We ran PBEsol on Ca4AuCu (space group I422) (+2% biaxial strain in the (001) plane) and found that its average volume per atom is 28.5 Å3/atom.
We ran PBEsol+D3(BJ) on MgCd₂Zn₃Te₆ (space group P3m1) and found that its average volume per atom is 30.6 Å3/atom.
We ran BEEF-vdW on Heusler NbCo₂Al (+1.6% (001) biaxial strain) and found that its average volume per atom is 13.5 Å3/atom.
When Sr2HgMoO6 (space group I4/m) is calculated with SevenNet-0 (machine-learned potential), the average volume per atom is 14.5 Å3/atom.
We ran PBEsol on LiZrSe₂ (space group P-3m1) (uniaxial strain ε = +1.5% along [0001]) and found that its average volume per atom is 19.5 Å3/atom.
When MgZr₃N (space group Pmmm) is calculated with PET-OMAD-S (machine-learned potential), the average volume per atom is 18.5 Å3/atom.
When Mo₂PtRh (space group Pmm2) is calculated with SevenNet-0 (machine-learned potential), the average volume per atom is 15.2 Å3/atom.
When Sr₂ZnO₃ (space group Immm) is calculated with HSE06, the average volume per atom is 15.0 Å3/atom.
We ran r2SCAN on In₃Sn₂GeSb₃ (space group R3) and found that its average volume per atom is 28.2 Å3/atom.
We ran PBEsol on Ba2AuAs (space group Fm-3m) and found that its average volume per atom is 30.1 Å3/atom.
We ran HISS on Fr₃CsPt₂H₄ (space group Amm2) and found that its average volume per atom is 27.5 Å3/atom.
When Al₃B₂As₅ (space group Imm2) is calculated with PET-MAD-S 1.6 (machine-learned potential), the average volume per atom is 19.0 Å3/atom.